Calculated properties

[r²SCAN ΔSCF on r²SCAN+rVV10 geometries] TMS-functionalized α-cristobalite SiO₂(101) with 2.4 O-TMS and 2.4 OH per nm², O atom (in O2; bonded to O, and to C of the surface; accepting an H bond from O) of reacted O2 (turned into CH3O2 (with CH3 from the slab, on Si)), θ = 0.61 nm⁻² (remark: not checked against measurements; one of several forms of this termination; other products may be lower): initial-state part of BE(O 1s) − BE(1s of O bonded to 2 H in H₂O gas) = 2.11 eV
[r2SCAN] N occupying the oxygen site in amorphous 1:3:2 In-Ga-Zn oxide, charge +1, as N bonded to an O, with O bonded to Zn at 1.90 Å, In at 2.28 Å, and N bonded to Ga at 1.91 Å, In at 2.11 Å, In at 2.35 Å (remark: a learned potential made the glass): d_O-N = 1.528 Å, highest local vibrational mode frequency of the defect (harmonic, frozen host) = 747 1/cm, atoms-in-molecules (AIM) charge on that oxygen atom = -0.89 e, atoms-in-molecules (AIM) charge on that nitrogen atom = -0.89 e
[HSE06] 4H-SiC [P6₃mc], boron atom occupying a carbon lattice site, lowest-energy configuration for each charge state (remark: not checked against measurements): ΔE^f (q = 0, hydrostatic, ΔV/V0 = -1.5%) = 104 meV, ΔE^f (q = 0, hydrostatic, ΔV/V0 = +1.5%) = -104 meV, formation enthalpy change of the defect in charge state 0 with -2% equibiaxial strain in the (001) plane = 159 meV, formation enthalpy change of the defect in charge state 0 with +2% equibiaxial strain in the (001) plane = -244 meV, change in defect formation energy at -1% strain under uniaxial stress along [100] for charge state 0, most favorable orientation = -29 meV, change in defect formation energy at +1% strain under uniaxial stress along [100] for charge state 0, most favorable orientation = -82 meV
[transition-state theory on HSE06-D3(BJ)//r²SCAN+rVV10 with a CCSD(T) cluster correction] (100)-oriented Si₀.₅Ge₀.₅ with every surface dimer passivated as Si–OH and Ge–H, on alternate sides of the dimer row, etch step (*Ge)2(*GeH)Si(OH) + HF(g) → (*Ge)2(*GeH)SiF + H2O(g) (HF replacing OH), reacting Si: initial d(Si-O) = 1.66 Å, d(Si-Ge) = 2.39, 2.39, 2.46 Å, 1.66 Å bond broken, 1.22 nm² supercell (remark: r2SCAN+rVV10 missed its lab check on barriers; one random arrangement of the alloy): log base 10 of the number of barrier crossings per second per open site from the gas at 25 °C and 1 Torr = -10.5, log base 10 of the number of barrier crossings per second per open site from the gas at 250 °C and 1 Torr = -5.1, log base 10 of the number of barrier crossings per second per open site from the gas at 600 °C and 1 Torr = -2.2, log₁₀ of the surface reaction rate constant k (s⁻¹) from the adsorbed state at 25 °C = -9.4, log₁₀ of the surface reaction rate constant k (s⁻¹) from the adsorbed state at 250 °C = -0.1, log₁₀ of the surface reaction rate constant k (s⁻¹) from the adsorbed state at 600 °C = 4.8
[HSE06 ΔSCF on r²SCAN+rVV10 geometries] bare α-Al2O3(0001), C atom (in C2H6N; bonded to 3 H and N; one of 2 alike) of the adsorbed product of the step SiMe2(NMe2)2 → SiMe2(NMe2)* + NMe2*, coverage 0.73 per nm² (remark: its lab check passed, but had no case like this; the product may have lower forms): C 1s XPS peak position on a binding-energy scale zeroed at the adsorbate-free surface's vacuum level and calibrated with one measured line = 289.62 eV
[B3LYP-D4/C-PCM] second intermediate in the aqueous oxidation of the Si-Ge bond of SiH2(OH)-Ge(GeH3)3 (a cluster model of SiGe) by H2O2, 3 further explicit waters, etchant at 1 mol/L, multistep oxidation; at this point: adduct: Si–Ge(leaving group) distance = 2.398 Å
[r²SCAN+rVV10] wurtzite-structure Zn₀.₆₇Mg₀.₃₃O with 8.33% cation-site occupancy by yttrium and 4.17% charge-compensating metal-site vacancies, cell relaxed to zero stress, single Zn₂₆Mg₁₆Y₄O₄₈ SQS, lowest-energy polarization inversion path found with no imposed uniformity, 48 f.u. (remark: not checked against measurements): ferroelectric switching energy barrier = 39.8 meV per formula unit
[r²SCAN+rVV10] otherwise H-passivated Si(111) surface, reaction SiH2Cl2(g) → SiHCl2* + H* (dissociative adsorption) at two neighbouring top atoms (bare Si and bare Si), surface supercell of 1.15 nm²: R(Si-Si) in the transition-state geometry, new bond = 2.96 Å, d(H–Si) at the TS (bond formed) = 2.11 Å, d(Si–H) at the TS (bond cleaved) = 1.56 Å, lower bound on the imaginary frequency of the transition state = 257 1/cm
[r2SCAN] low-density amorphous structure of InGaZnO₄ at 4.75 grams per cubic centimetre, Ga atom (bonded to 5 O; to 4 O without the defect; 3.92 Å from the defect) at an O vacancy holding two H (charge 0; as two H on metals; the missing O was bonded to 2 In and 1 Ga; nearest metals Ga at 1.7 Å, In at 2.0 Å, In at 2.4 Å, Ga at 3.3 Å and Zn at 3.8 Å) (remark: not checked against measurements; a learned potential made the glass; with the core hole its sign may differ): initial-state Ga 1s core-level binding energy shift relative to the Ga average in the defect-free film = 0.14 eV, initial-state Ga 1s core-level shift (CLS) from the same atom's binding energy in the pristine structure = -0.05 eV
[transition-state theory on optB88-vdW//r²SCAN+rVV10] amorphous HfO2 with 6.7 OH per nm², reaction O-H* + Hf(NMe2)4 → O-Hf(NMe2)3* + HNMe2 (Hf(NMe2)4 = tetrakis(dimethylamido)hafnium) at a full inhibitor layer of butylphosphonic acid (bound by BuPO3H2 + OH* → PC4H10O3* + H2O; 3.3 per nm²), less one molecule per cell,, 1.19 nm² cell, gas at 10 Pa (remark: not checked against measurements; one patch of a glass that a learned potential made; with estimated vibrations): Ea(from adsorbed state, 250 °C) in the Arrhenius rate law = 0.17 eV, log10 of the forward rate constant from the adsorbed state (s⁻¹) at 250 °C = 6.9, log10 of the reaction probability at 250 °C = -0.3
[RPBE//rev-vdW-DF2] H₂ on (CH₃)₃CN-precovered Mo(110) (1.7 (CH₃)₃CN/nm²), A = 1.75 nm² (remark: the same calculation in rev-vdW-DF2 missed its lab check on clean surfaces): adsorption energy E_ads (negative = bound) = -0.18 eV
[RPBE//rev-vdW-DF2] AlF* and N(CH₃)₂* formation from Al(N(CH₃)₂)F* on the NiAl(110) surface terminated by aluminum and nickel (remark: this method puts whole depositions too far uphill): reaction energy with each species adsorbed separately = 0.91 eV